Calculated properties

crystal & case & functional & result \\
\hline
Co:ZrO$_2$ in the antipolar Pbca phase, 3.12 cation% Co, with compensating V_O on 1.56% of O sites & fully relaxed, single Zr$_{31}$CoO$_{63}$ SQS & r2SCAN+rVV10 & effective coordination number of Co 5.9; mean bond length of Co 2.140 Å; effective coordination number of Zr 6.8; mean bond length of Zr 2.145 Å; effective coordination number of O 3.4; mean bond length of O 2.144 Å \\
Co:ZrO$_2$ in the antipolar Pbca phase, 9.38 cation% Co, with compensating V_O on 4.69% of O sites & fully relaxed, single Zr$_{29}$Co$_3$O$_{61}$ SQS & r2SCAN+rVV10 & effective coordination number of Co 5.1; mean bond length of Co 2.076 Å; effective coordination number of Zr 6.6; mean bond length of Zr 2.140 Å; effective coordination number of O 3.4; mean bond length of O 2.136 Å \\
Co-doped tetragonal (P42/nmc) ZrO$_2$ with Co on 6.25% of cation sites and compensating vacancies on 3.12% of O sites & fully relaxed, single Zr$_{30}$Co$_2$O$_{62}$ SQS & r2SCAN+rVV10 & effective coordination number of Co 4.8; mean bond length of Co 2.070 Å; effective coordination number of Zr 6.7; mean bond length of Zr 2.152 Å; effective coordination number of O 3.4; mean bond length of O 2.149 Å \\
vacancy-compensated Co-doped Pca2₁ Hf$_{0.5}$Zr$_{0.5}$O$_2$, Co on 3.12% of cation sites and vacancies on 1.56% of O sites & fully relaxed, single Zr$_{16}$Hf$_{15}$CoO$_{63}$ SQS & r2SCAN+rVV10 & effective coordination number of Co 5.5; mean bond length of Co 2.109 Å; effective coordination number of Hf 6.7; mean bond length of Hf 2.128 Å; effective coordination number of Zr 6.7; mean bond length of Zr 2.143 Å \\